DFT results

Q: What does vdW-DF-cx give for tetragonal KLaSn2O6 (P4/mmm) (under uniaxial strain of -2.4% in the [100] direction)?
A: The mean electron effective mass is 0.18 m_e.

Task: estimate the HLE16 result for tetragonal CuAl3In2Se8 (P-4).
Answer: mean electron effective mass 0.29 m_e

Task: estimate the DFT (PBEsol) result for monoclinic KRbCd2Co2Cl12 (C2) (remark: doubtful).
Answer: mean electron effective mass 6.36 m_e

Task: estimate the DFT-LDA result for 15R-SiC (under uniaxial strain of -0.8% in the [1-100] direction).
Answer: mean electron effective mass 0.35 m_e
In the lab, unstrained SiC (15R, R3m) shows an electron mass of 1 m_e.

Task: estimate the DFT (PBEsol) result for Cd3Zn4SSe6 (Cm) (+0.75% uniaxial strain along [010]).
Answer: mean electron effective mass 0.08 m_e

Q: What does r²SCAN-L give for tetragonal ordered Zn0.5Cd0.5Te (P-4m2) (under uniaxial strain of +3% in the [110] direction)?
A: The mean electron effective mass is 0.10 m_e.

Q: What does r2SCAN meta-GGA give for trigonal CdTiN2 (P3m1) (constrained to the ZnTiN2 lattice) (remark: doubtful)?
A: The mean electron effective mass is 0.99 m_e.

Q: What does r2SCAN meta-GGA give for tetragonal AgGaTe2 (I-42d) (+1.5% (001) biaxial strain)?
A: The mean electron effective mass is 0.08 m_e.